Crystal & Symmetry & Case & Theory & Remark & Result \\
\hline
LiHg₂AlSe₄ & #82 & Hg-site Ag (site 1 of 2), on 1 of 10 sublattice sites & AM05 & doubtful: it includes the strain energy of another functional's geometry & ΔE_sub 1.06 eV \\
Ca₃Mg₆Sb₂PAs₃ & #157 & - & PBEsol & - & formation enthalpy -0.86 eV per atom \\
Mg₂Cd₂SeTe₃ & #6 & - & r²SCAN & - & bulk modulus B 41 GPa \\
NbIr₃ & #221 & Ir-site Si, on 1 of 24 sublattice sites & r²SCAN & - & cell parameter a 3.897 Å; mean dopant-site bond length (CN = 12) 2.759 Å; relative change in volume per atom -0.176 % \\